{"formula": "Ga2AlPAs2", "sg": "P3m1", "xc": "v2-sregTM", "hole conductivity effective mass (directional harmonic mean) [m_e]": 0.188}